First-principles data

When an O atom (bonded to 2 In and 2 Zn at 1.98 to 2.20 Å) in amorphous InGaZnO4 (defect-free, quenched sample 4) is calculated with DFT (r2SCAN) (remark: such values missed their lab check; a learned potential made the glass), the ¹⁷O QCC (C_Q) is -1.96 MHz and the quadrupole asymmetry parameter η is 0.67.
When an O atom (bonded to 4 Zn at 1.87 to 2.15 Å) in amorphous InGaZnO_x (In/Ga/Zn molar ratio 2/1/2) (defect-free, quenched sample 2) is calculated with r2SCAN with semicore states (remark: such values missed their lab check; a learned potential made the glass), the ¹⁷O QCC (C_Q) is -2.01 MHz.
We ran DFT (r2SCAN) on an O atom (bonded to 2 In and 2 Zn; 3.99 Å from the defect) at interstitial H (charge +1; as a hydroxyl; nearest metals In at 2.6 Å, In at 2.7 Å, In at 2.7 Å, Zn at 2.9 Å and Ga at 3.0 Å) in amorphous InGaZnO_x (In/Ga/Zn molar ratio 3/1/2) (remark: such values missed their lab check; a learned potential made the glass; the structure isn't a minimum in HSE06) and found that its ¹⁷O QCC (C_Q) is -2.23 MHz and its quadrupole asymmetry parameter η is 0.78.
We ran DFT (r2SCAN) on an O atom (bonded to 1 In, 1 Ga and 2 Zn; 3.65 Å from the defect) at an O vacancy (charge 0; the missing O was bonded to 2 Ga and 1 Zn; nearest metals Ga at 1.3 Å, Ga at 1.3 Å, Zn at 3.0 Å, Zn at 3.0 Å and Zn at 3.5 Å) in amorphous InGaZnO_x (In/Ga/Zn molar ratio 1/3/6) (remark: such values missed their lab check; a learned potential made the glass; includes a lasting rearrangement of the glass; the sign means little, as η is near 1) and found that its ¹⁷O QCC (C_Q) is 2.20 MHz and its quadrupole asymmetry parameter η is 0.99.
We ran HSE06 on r2SCAN geometries on an O atom (bonded to 1 In, 2 Ga and 1 Zn; 2.87 Å from the defect) at interstitial H (charge -1; as a hydroxyl; nearest metals Ga at 2.5 Å, In at 2.7 Å, Ga at 2.8 Å, In at 3.0 Å and Zn at 3.1 Å) in amorphous In-Ga-Zn oxide (In:Ga:Zn = 1:1:2) (remark: such values missed their lab check; a learned potential made the glass; the structure isn't a minimum in HSE06; metals trap two of the electrons, and in HSE06 such forms are almost never as stable as charge +1; includes a lasting rearrangement of the glass) and found that its ¹⁷O QCC (C_Q) is 2.78 MHz.
We ran LAK on r2SCAN geometries on an O atom (bonded to 1 Ga and 3 Zn; 3.73 Å from the defect) at an O vacancy (charge +2; the missing O was bonded to 2 In, 1 Ga and 1 Zn; nearest metals Ga at 2.0 Å, In at 2.1 Å, In at 2.5 Å, Zn at 2.6 Å and Zn at 3.2 Å) in amorphous InGaZnO_x (In/Ga/Zn molar ratio 4/2/3) (remark: such values missed their lab check; a learned potential made the glass) and found that its ¹⁷O QCC (C_Q) is 3.27 MHz.
We ran HSE06 on r2SCAN geometries on an O atom (bonded to 3 Ga; 3.01 Å from the defect) at an O vacancy (charge +2; the missing O was bonded to 3 Ga; nearest metals Ga at 2.4 Å, Ga at 2.5 Å, Ga at 2.6 Å, Ga at 3.5 Å and Ga at 3.5 Å) in Ga2O3 in the amorphous phase (remark: such values missed their lab check; a learned potential made the glass; includes a lasting rearrangement of the glass) and found that its ¹⁷O QCC (C_Q) is 5.36 MHz.
We ran HSE06 on r2SCAN geometries on an O atom (bonded to 2 Ga and 1 Zn; 2.55 Å from the defect) at an O vacancy holding one H (charge +1; as H on metal; the missing O was bonded to 2 In, 1 Ga and 1 Zn; nearest metals In at 2.1 Å, In at 2.2 Å, Ga at 2.2 Å, Zn at 2.6 Å and Zn at 3.6 Å) in amorphous InGaZnO_x (In/Ga/Zn molar ratio 1/3/2) (remark: such values missed their lab check; a learned potential made the glass) and found that its ¹⁷O QCC (C_Q) is -4.76 MHz.